First-principles data

Within rev-vdW-DF2, monoclinic MoSnSSe3 (space group #8) is found to have an average volume per atom of 23.6 A^3/atom.

Within DFT (LDA), orthorhombic KCaTa2O6 (space group #65) (remark: doubtful: it includes the strain energy of another functional's geometry) is found to have a formation energy of -3.26 eV/atom.